Simulation summary

We ran r2SCAN+U on Mg2Ni3O8 (space group R-3m) and found that its net magnetization is 0.00 μB per atom.
When triclinic Li2Mn2OF6 (space group P-1, #2) is calculated with r2SCAN+U, the atomic volume is 10.7 A^3/atom.
When AcNiGe2Si (space group I4mm) is calculated with r²SCAN, the density is 7.98 g cm⁻³, the energy relative to competing phases is 32 meV per atom, the cohesive energy is 4.70 eV per atom and the DOS at the Fermi level is 0.22 per eV per atom.
We ran HSE on orthorhombic ordered SnTe0.2S0.8 (space group Cmc21, #36) and found that its theoretical energy gap is 1.47 eV.
We ran DD-RSH-CAM with spin-orbit coupling on rhombohedral ScRhO3 (space group R3c, #161) and found that its theoretical energy gap is 3.56 eV.
When tetragonal Y5GeTe4 (310) (space group I4/m, #87) is calculated with r2SCAN+rVV10, the workfunction is 3.15 eV.
When tetragonal BeSnP2 (space group I-42d, #122) is calculated with HSE06 with spin-orbit coupling where it matters, at 300 K, the HSE06 electron DOS mass is 0.87 m_0.
When monoclinic MgZnSi2P4 (space group C2, #5) is calculated with an optimally tuned hybrid (PBE-based), the tuned percentage of short-range HF exchange is 25.4 % and the Wannier function spread (tuning orbital) is 2.74 Å².
We ran phonons at Γ and the response to a field (r2SCAN) on orthorhombic Sr6GeN2Se (space group Pmn21, #31) (temperature: 600, bands: hse06, carriers: holes, doping: 19) and found that its static permittivity entered in the AMSET transport calculation is 26.4 and its effective polar optical phonon energy is 29 meV.
We ran r²SCAN on monoclinic Ba2YbSc2S6 (space group C2/c, #15) and found that its density is 4.49 g cm⁻³, its energy relative to competing phases is 61 meV per atom and its cohesive energy is 5.21 eV per atom.
When LiB (space group R-3m) is calculated with r2SCAN+D4, the density is 1.35 g cm⁻³, the energy relative to competing phases is 48 meV per atom and the DOS at the Fermi level is 0.14 per eV per atom.
When hexagonal Hf2B2Bi (space group P-6m2, #187) is calculated with r²SCAN, the shear modulus of elasticity is 70 GPa and the elastic modulus is 182 GPa.
When tetragonal ordered Cd0.75Zn0.25Te (space group I-42m, #121) is calculated with HSE06+D3, the theoretical energy gap is 1.83 eV.
When rhombohedral PdTe3 (space group R-3m, #166) is calculated with vdW-DF3-opt2, the formation enthalpy is -0.21 eV per atom.
We ran r²SCAN on C14 HfOs2 and found that its bulk modulus B is 290 GPa.
We ran r2SCANh on hexagonal perovskite Ba5Ta4O15 and found that its formation enthalpy is -3.33 eV per atom.